Computed values

Calculations on BaSrMg4Ti4O14 in Cm with rigid-ion Morse (force field) yield a Voigt–Reuss–Hill shear modulus of 59.30 GPa, a polycrystalline Young's modulus (Hill) of 153.8 GPa, a highest zone-center phonon frequency of the computed cell of 833.4 cm-1, a mixing enthalpy with respect to Cm SrMg2Ti2O7 and Cm BaMg2Ti2O7 of 1.054 meV/atom, a ν (Hill average) of 0.297 and a longitudinal sound velocity vl (polycrystalline) of 6.894 km s⁻¹.

With PET-OMat-S (machine-learned potential), we obtain for WRhPt3Ni in No. 63 a Voigt–Reuss–Hill shear modulus of 80.76 GPa, a polycrystalline Young's modulus (Hill) of 218.2 GPa, a ν (Hill average) of 0.351, a longitudinal sound velocity vl (polycrystalline) of 4.475 km s⁻¹, a transverse sound velocity vt of the polycrystalline aggregate of 2.144 km s⁻¹ and a θD from elastic constants of 293.3 K.

Calculations on Nb6AlSi2C3 in Cmcm with MACE-MPA-0 (machine-learned potential) yield a Voigt–Reuss–Hill shear modulus of 82.10 GPa, a polycrystalline Young's modulus (Hill) of 212.3 GPa, a highest zone-center phonon frequency of the computed cell of 540.7 cm-1, a mixing enthalpy with respect to P63/mmc Nb2AlC and P63/mmc Nb2SiC of 19.95 meV/atom, a ν (Hill average) of 0.293 and a longitudinal sound velocity vl (polycrystalline) of 6.521 km s⁻¹.

With PET-OMat-S (machine-learned potential), we obtain for Ag2AlGaS2Te2 in C2 a Voigt–Reuss–Hill shear modulus of 15.15 GPa, a polycrystalline Young's modulus (Hill) of 40.77 GPa, a highest zone-center phonon frequency of the computed cell of 397.3 cm-1, a mixing enthalpy with respect to I212121 AgGaSTe and I212121 AgAlSTe of 0.495 meV/atom, a ν (Hill average) of 0.345 and a longitudinal sound velocity vl (polycrystalline) of 3.595 km s⁻¹.

With PET-OMat-S (machine-learned potential), we obtain for CoPd3Ni3 in No. 44 a Voigt–Reuss–Hill shear modulus of 68.02 GPa, a polycrystalline Young's modulus (Hill) of 180.4 GPa, a ν (Hill average) of 0.326, a longitudinal sound velocity vl (polycrystalline) of 5.082 km s⁻¹, a transverse sound velocity vt of the polycrystalline aggregate of 2.582 km s⁻¹ and a θD from elastic constants of 367.4 K.

With MACE-MPA-0 (machine-learned potential), we obtain for VInGa3 in No. 166 a Voigt–Reuss–Hill shear modulus of 37.09 GPa, a polycrystalline Young's modulus (Hill) of 93.45 GPa, a highest zone-center phonon frequency of the computed cell of 277.9 cm-1, a mixing enthalpy with respect to Im-3m VGa4 and Im-3m VIn4 of 9.834 meV/atom, a ν (Hill average) of 0.260 and a longitudinal sound velocity vl (polycrystalline) of 4.345 km s⁻¹.

With MACE-MPA-0 (machine-learned potential), we obtain for In2BiO5 in No. 15 a Voigt–Reuss–Hill shear modulus of 41.59 GPa, a polycrystalline Young's modulus (Hill) of 112.0 GPa, a ν (Hill average) of 0.346, a longitudinal sound velocity vl (polycrystalline) of 4.906 km s⁻¹, a transverse sound velocity vt of the polycrystalline aggregate of 2.379 km s⁻¹ and a θD from elastic constants of 325.3 K.

Calculations on HfMo3 in No. 71 with PET-MAD-S 1.6 (machine-learned potential) yield a Voigt–Reuss–Hill shear modulus of 86.22 GPa, a polycrystalline Young's modulus (Hill) of 222.8 GPa, a ν (Hill average) of 0.292, a longitudinal sound velocity vl (polycrystalline) of 5.059 km s⁻¹, a transverse sound velocity vt of the polycrystalline aggregate of 2.741 km s⁻¹ and a θD from elastic constants of 355.1 K.

With PET-MAD-S 1.6 (machine-learned potential), we obtain for Fr2TeS2 in No. 36 a Voigt–Reuss–Hill shear modulus of 4.28 GPa, a polycrystalline Young's modulus (Hill) of 11.58 GPa, a ν (Hill average) of 0.351, a longitudinal sound velocity vl (polycrystalline) of 1.860 km s⁻¹, a transverse sound velocity vt of the polycrystalline aggregate of 0.891 km s⁻¹ and a θD from elastic constants of 87.77 K.

Calculations on Rh3Sn in No. 221 with PET-OMAD-S (machine-learned potential) yield a Voigt–Reuss–Hill shear modulus of 91.37 GPa, a polycrystalline Young's modulus (Hill) of 240.7 GPa, a C11 of 295.4 GPa, a C12 of 181.9 GPa, a C44 of 125.7 GPa and a ν (Hill average) of 0.317.

With MACE-MPA-0 (machine-learned potential), we obtain for Zn3CoF8 in No. 12 a Voigt–Reuss–Hill shear modulus of 38.35 GPa, a polycrystalline Young's modulus (Hill) of 101.7 GPa, a highest zone-center phonon frequency of the computed cell of 468.1 cm-1, a ν (Hill average) of 0.326, a longitudinal sound velocity vl (polycrystalline) of 5.696 km s⁻¹ and a transverse sound velocity vt of the polycrystalline aggregate of 2.894 km s⁻¹.

With PET-OMat-S (machine-learned potential), we obtain for ZnAlPS in Cm a Voigt–Reuss–Hill shear modulus of 41.22 GPa, a polycrystalline Young's modulus (Hill) of 104.3 GPa, a ν (Hill average) of 0.265, a longitudinal sound velocity vl (polycrystalline) of 6.404 km s⁻¹, a transverse sound velocity vt of the polycrystalline aggregate of 3.622 km s⁻¹ and a θD from elastic constants of 437.9 K.

Calculations on Si2SO3 in No. 5 with PBEsol yield a Voigt–Reuss–Hill shear modulus of 28.58 GPa, a polycrystalline Young's modulus (Hill) of 64.38 GPa, a mixing enthalpy with respect to I-42d SiS2 and I-42d SiO2 of 62.65 meV/atom, a ν (Hill average) of 0.126, a longitudinal sound velocity vl (polycrystalline) of 5.436 km s⁻¹ and a transverse sound velocity vt of the polycrystalline aggregate of 3.555 km s⁻¹.

Calculations on Fe3PtNi2 in No. 123 with SevenNet-0 (machine-learned potential) yield a Voigt–Reuss–Hill shear modulus of 54.81 GPa, a polycrystalline Young's modulus (Hill) of 150.1 GPa, a C11 of 308.8 GPa, a C12 of 107.8 GPa, a C13 of 158.5 GPa and a C33 of 254.1 GPa.

With PET-MAD-S 1.6 (machine-learned potential), we obtain for Au2In3Sb in P-4m2 a Voigt–Reuss–Hill shear modulus of 7.99 GPa, a polycrystalline Young's modulus (Hill) of 23.00 GPa, a C11 of 72.31 GPa, a C12 of 63.34 GPa, a C13 of 53.55 GPa and a C33 of 81.78 GPa.

Calculations on Ba2CrNbO6 in Fm-3m with MACE-MPA-0 (machine-learned potential) (remark: not the ground state) yield a Voigt–Reuss–Hill shear modulus of 83.51 GPa, a polycrystalline Young's modulus (Hill) of 211.3 GPa, a C11 of 249.8 GPa, a C12 of 100.3 GPa, a C44 of 89.92 GPa and a ν (Hill average) of 0.265.

Calculations on Sc8As4SbPSe2 in No. 12 with PET-MAD-S 1.6 (machine-learned potential) yield a Voigt–Reuss–Hill shear modulus of 56.60 GPa, a polycrystalline Young's modulus (Hill) of 138.0 GPa, a highest zone-center phonon frequency of the computed cell of 287.7 cm-1, a mixing enthalpy with respect to P2/m Sc4As2PSe and P2/m Sc4As2SbSe of 9.185 meV/atom, a ν (Hill average) of 0.219 and a longitudinal sound velocity vl (polycrystalline) of 5.718 km s⁻¹.

With SevenNet-0 (machine-learned potential), we obtain for HfNbTi2C4 in No. 8 a Voigt–Reuss–Hill shear modulus of 138.0 GPa, a polycrystalline Young's modulus (Hill) of 352.1 GPa, a ν (Hill average) of 0.275, a longitudinal sound velocity vl (polycrystalline) of 7.590 km s⁻¹, a transverse sound velocity vt of the polycrystalline aggregate of 4.225 km s⁻¹ and a θD from elastic constants of 627.1 K.

With PET-MAD-S 1.6 (machine-learned potential), we obtain for Sr2PtSn6 in P-3m1 a Voigt–Reuss–Hill shear modulus of 16.17 GPa, a polycrystalline Young's modulus (Hill) of 42.90 GPa, a C11 of 54.88 GPa, a C12 of 24.57 GPa, a C13 of 34.93 GPa and a C33 of 88.98 GPa.

With MACE-MPA-0 (machine-learned potential), we obtain for Sc5IrZn4 in P4/mmm a Voigt–Reuss–Hill shear modulus of 43.51 GPa, a polycrystalline Young's modulus (Hill) of 109.2 GPa, a C11 of 105.2 GPa, a C12 of 63.66 GPa, a C13 of 55.04 GPa and a C33 of 109.7 GPa.

Calculations on Ba3Nb2TiO9 in No. 164 with SevenNet-l3i5 (machine-learned potential) yield a Voigt–Reuss–Hill shear modulus of 79.22 GPa, a polycrystalline Young's modulus (Hill) of 202.9 GPa, a C11 of 257.6 GPa, a C12 of 100.5 GPa, a C13 of 104.4 GPa and a C33 of 255.9 GPa.

With PET-MAD-S 1.6 (machine-learned potential), we obtain for SrMgPt2Zn in No. 119 a Voigt–Reuss–Hill shear modulus of 30.67 GPa, a polycrystalline Young's modulus (Hill) of 81.73 GPa, a C11 of 111.4 GPa, a C12 of 51.68 GPa, a C13 of 69.85 GPa and a C33 of 138.8 GPa.

Calculations on CsRbOsO4 in No. 82 with MACE-MPA-0 (machine-learned potential) yield a Voigt–Reuss–Hill shear modulus of 3.16 GPa, a polycrystalline Young's modulus (Hill) of 8.95 GPa, a highest zone-center phonon frequency of the computed cell of 851.8 cm-1, a mixing enthalpy with respect to I-42m Rb2OsO4 and I-42m Cs2OsO4 of 0.342 meV/atom, a ν (Hill average) of 0.417 and a longitudinal sound velocity vl (polycrystalline) of 2.338 km s⁻¹.

Calculations on PdCu2Au2 in No. 12 with EAM (force field) yield a Voigt–Reuss–Hill shear modulus of 35.23 GPa, a polycrystalline Young's modulus (Hill) of 97.91 GPa, a highest zone-center phonon frequency of the computed cell of 183.6 cm-1, a mixing enthalpy with respect to I4/m PdCu4 and I4/m PdAu4 of -84.66 meV/atom, a ν (Hill average) of 0.390 and a longitudinal sound velocity vl (polycrystalline) of 3.692 km s⁻¹.

Calculations on HfZrTi2Cu4Si8 in I4mm with PET-OMAD-S (machine-learned potential) yield a Voigt–Reuss–Hill shear modulus of 80.75 GPa, a polycrystalline Young's modulus (Hill) of 200.9 GPa, a highest zone-center phonon frequency of the computed cell of 371.2 cm-1, a mixing enthalpy with respect to P4mm ZrTiCu2Si4 and P4mm HfTiCu2Si4 of 0.268 meV/atom, a ν (Hill average) of 0.244 and a longitudinal sound velocity vl (polycrystalline) of 6.205 km s⁻¹.

Calculations on Al3InN4 in No. 221 with r2SCAN yield a Voigt–Reuss–Hill shear modulus of 177.4 GPa, a polycrystalline Young's modulus (Hill) of 429.1 GPa, a mixing enthalpy with respect to Fm-3m InN and Fm-3m AlN of 289.2 meV/atom, a ν (Hill average) of 0.209, a longitudinal sound velocity vl (polycrystalline) of 9.410 km s⁻¹ and a transverse sound velocity vt of the polycrystalline aggregate of 5.705 km s⁻¹.

Calculations on BaSr2TeS2 in Cc with HSE06 yield a Voigt–Reuss–Hill shear modulus of 25.11 GPa, a polycrystalline Young's modulus (Hill) of 62.51 GPa, a mixing enthalpy with respect to C2/c BaSr2S3 and C2/c BaSr2Te3 of 47.64 meV/atom, a ν (Hill average) of 0.245, a longitudinal sound velocity vl (polycrystalline) of 4.174 km s⁻¹ and a transverse sound velocity vt of the polycrystalline aggregate of 2.427 km s⁻¹.

Calculations on Au6In3Sb2 in No. 14 with PET-OMat-S (machine-learned potential) yield a Voigt–Reuss–Hill shear modulus of 10.89 GPa, a polycrystalline Young's modulus (Hill) of 31.00 GPa, a ν (Hill average) of 0.423, a longitudinal sound velocity vl (polycrystalline) of 2.633 km s⁻¹, a transverse sound velocity vt of the polycrystalline aggregate of 0.961 km s⁻¹ and a θD from elastic constants of 114.8 K.

With HISS, we obtain for BaZnO2 in No. 152 a Voigt–Reuss–Hill shear modulus of 40.11 GPa, a polycrystalline Young's modulus (Hill) of 106.0 GPa, a C11 of 150.2 GPa, a C12 of 78.47 GPa, a C13 of 71.79 GPa and a C33 of 143.6 GPa.

Calculations on Ti3Fe5RuGe3 in Imm2 with PBEsol yield a Voigt–Reuss–Hill shear modulus of 131.1 GPa, a polycrystalline Young's modulus (Hill) of 331.8 GPa, a highest zone-center phonon frequency of the computed cell of 322.4 cm-1, a ν (Hill average) of 0.266, a longitudinal sound velocity vl (polycrystalline) of 6.936 km s⁻¹ and a transverse sound velocity vt of the polycrystalline aggregate of 3.917 km s⁻¹.

With PBEsol, we obtain for BeCdSe2 in No. 122 a Voigt–Reuss–Hill shear modulus of 29.00 GPa, a polycrystalline Young's modulus (Hill) of 75.68 GPa, a C11 of 95.64 GPa, a C12 of 53.49 GPa and a C13 of 51.57 GPa.

With MACE-MPA-0 (machine-learned potential), we obtain for V6Pd3Ni2Ag in No. 12 a Voigt–Reuss–Hill shear modulus of 76.16 GPa, a polycrystalline Young's modulus (Hill) of 200.9 GPa, a highest zone-center phonon frequency of the computed cell of 257.9 cm-1, a mixing enthalpy with respect to P4/mmm V2PdAg and P4/mmm V2PdNi of 15.19 meV/atom, a ν (Hill average) of 0.319 and a longitudinal sound velocity vl (polycrystalline) of 5.782 km s⁻¹.